Computed values

crystal, space group, theory, result
Tutton salt Tl2Zn(SO4)2·6H2O, -, r2SCAN + spin-orbit coupling, spin splitting ΔEVB 0.00 meV; linear spin-splitting coefficient for holes 0.00 eV Å; conduction-electron spin splitting 0.00 meV; conduction-band spin-splitting constant α 0.00 eV Å
C12H14O7, P2_1, r2SCAN + spin-orbit coupling, spin splitting ΔEVB 0.00 meV; conduction-electron spin splitting 0.00 meV
Mg2Pt3O8, C2/m, r2SCAN + spin-orbit coupling, spin splitting ΔEVB 0.00 meV; linear spin-splitting coefficient for holes 0.00 eV Å; conduction-electron spin splitting 0.00 meV; conduction-band spin-splitting constant α 0.00 eV Å
francium rubidium oxide FrRbO2, C2/c, r2SCAN + spin-orbit coupling, spin splitting ΔEVB 0.00 meV; linear spin-splitting coefficient for holes 0.00 eV Å; conduction-electron spin splitting 0.00 meV; conduction-band spin-splitting constant α 0.00 eV Å
SrGe6N8, Imm2, r2SCAN + spin-orbit coupling, spin splitting ΔEVB 0.00 meV; conduction-electron spin splitting 0.00 meV
Sr2InO3F, P4/nmm, r2SCAN + spin-orbit coupling, spin splitting ΔEVB 0.00 meV; linear spin-splitting coefficient for holes 0.00 eV Å; conduction-electron spin splitting 0.00 meV; conduction-band spin-splitting constant α 0.00 eV Å
CsAg2Sc3Se6, C2/m, r2SCAN + spin-orbit coupling, spin splitting ΔEVB 0.00 meV; linear spin-splitting coefficient for holes 0.00 eV Å; conduction-electron spin splitting 0.00 meV; conduction-band spin-splitting constant α 0.00 eV Å
potassium sodium yttrium chloride KNaY2Cl8, P2/m, r2SCAN + spin-orbit coupling, spin splitting ΔEVB 0.00 meV; linear spin-splitting coefficient for holes 0.00 eV Å; conduction-electron spin splitting 0.00 meV; conduction-band spin-splitting constant α 0.00 eV Å
C12H9N3O2S, P-1, r2SCAN + spin-orbit coupling, spin splitting ΔEVB 0.00 meV; linear spin-splitting coefficient for holes 0.00 eV Å; conduction-electron spin splitting 0.00 meV; conduction-band spin-splitting constant α 0.00 eV Å
NaSH·H2O, C2/m, r2SCAN + spin-orbit coupling, spin splitting ΔEVB 0.00 meV; linear spin-splitting coefficient for holes 0.00 eV Å; conduction-electron spin splitting 0.00 meV; conduction-band spin-splitting constant α 0.00 eV Å
CsHI, Immm, r2SCAN + spin-orbit coupling, spin splitting ΔEVB 0.00 meV; linear spin-splitting coefficient for holes 0.00 eV Å; conduction-electron spin splitting 0.00 meV; conduction-band spin-splitting constant α 0.00 eV Å
Ac2AuP2O, C2/m, r2SCAN + spin-orbit coupling, spin splitting ΔEVB 0.00 meV; linear spin-splitting coefficient for holes 0.00 eV Å; conduction-electron spin splitting 0.00 meV; conduction-band spin-splitting constant α 0.00 eV Å
Tl2ZrI4Br2, C2/m, r2SCAN + spin-orbit coupling, spin splitting ΔEVB 0.00 meV; linear spin-splitting coefficient for holes 0.00 eV Å; conduction-electron spin splitting 0.00 meV; conduction-band spin-splitting constant α 0.00 eV Å
CdSb2S3Br2, C2/m, r2SCAN + spin-orbit coupling, spin splitting ΔEVB 0.00 meV; linear spin-splitting coefficient for holes 0.00 eV Å; conduction-electron spin splitting 0.00 meV; conduction-band spin-splitting constant α 0.00 eV Å
cesium thallium iodide Cs2TlI5, I4mm, r2SCAN + spin-orbit coupling, spin splitting ΔEVB 110 meV; linear spin-splitting coefficient for holes 0.72 eV Å; conduction-electron spin splitting 0.00 meV; conduction-band spin-splitting constant α 0.16 eV Å
sodium scandium indium sulfide Na3Sc2InS6, C2/m, r2SCAN + spin-orbit coupling, spin splitting ΔEVB 0.00 meV; linear spin-splitting coefficient for holes 0.00 eV Å; conduction-electron spin splitting 0.00 meV; conduction-band spin-splitting constant α 0.00 eV Å
KGa(SeO3)2, Pnma, r2SCAN + spin-orbit coupling, spin splitting ΔEVB 0.00 meV; linear spin-splitting coefficient for holes 0.00 eV Å; conduction-electron spin splitting 0.00 meV; conduction-band spin-splitting constant α 0.00 eV Å
C16H12N6O6, P21/c, r2SCAN + spin-orbit coupling, spin splitting ΔEVB 0.00 meV; linear spin-splitting coefficient for holes 0.00 eV Å; conduction-electron spin splitting 0.00 meV; conduction-band spin-splitting constant α 0.00 eV Å
strontium gold phosphide Sr2AuP, P2_1/m, r2SCAN + spin-orbit coupling, spin splitting ΔEVB 0.00 meV; linear spin-splitting coefficient for holes 0.00 eV Å; conduction-electron spin splitting 0.00 meV; conduction-band spin-splitting constant α 0.00 eV Å
AlTeS3, P2_1/c, r2SCAN + spin-orbit coupling, spin splitting ΔEVB 0.00 meV; linear spin-splitting coefficient for holes 0.00 eV Å; conduction-electron spin splitting 0.00 meV; conduction-band spin-splitting constant α 0.00 eV Å
potassium silver chloride KAg3Cl4, I-42m, r2SCAN + spin-orbit coupling, spin splitting ΔEVB 0.00 meV; conduction-electron spin splitting 0.00 meV
barium zincate, R-3m, r2SCAN + spin-orbit coupling, spin splitting ΔEVB 0.00 meV; linear spin-splitting coefficient for holes 0.00 eV Å; conduction-electron spin splitting 0.00 meV; conduction-band spin-splitting constant α 0.00 eV Å
silver orthosilicate, P4_2/n, r2SCAN + spin-orbit coupling, spin splitting ΔEVB 0.00 meV; linear spin-splitting coefficient for holes 0.00 eV Å; conduction-electron spin splitting 0.00 meV; conduction-band spin-splitting constant α 0.00 eV Å
C8H16CuIN2, C222_1, r2SCAN + spin-orbit coupling, spin splitting ΔEVB 0.00 meV; conduction-electron spin splitting 0.00 meV